GGA-PBEsol run on ordered Hg0.4Cd0.6Te in R3m, (11-20) in-plane biaxial strain of +1% finished: strain energy per atom = 1.250 meV per atom, mean in-plane normal stress in the tension-positive convention = 0.653 GPa
PET-OMAD-S (machine-learned potential) run on 6H-silicon carbide, [1-100]–[11-20] shear strain: +1.5% finished: strain energy per atom = 1.270 meV per atom, stress in shear = 2.637 GPa
GGA-PBEsol run on ZnS (zinc sulphide) in P63mc, uniaxially strained by +0.75% along [1-100] finished: strain energy per atom = 0.260 meV per atom, uniaxial stress (tension positive) = 0.758 GPa
PET-OMAD-S (machine-learned potential) run on khatyrkite (Al2Cu), -2.25% strain along [100], no Poisson relaxation finished: strain energy per atom = 3.558 meV per atom, uniaxial stress (tension positive) = -3.579 GPa